SCAN predicts that AgReS4 (space group I41/amd) has a calculated E_g of 1.40 eV.